Simulation summary

Formula; Space group; Method; Band gap energy Eg (r2SCAN+rVV10, 300 K) [eV]; measured
ZnTe; -; r2SCAN; 1.67; band gap = 2.3 eV (zincblende)
B3 MgSe; -; r2SCAN; 2.91; band gap = 4.0 eV (zincblende)
In₇AlP₈; F-43m, #216; r2SCAN; 1.20; -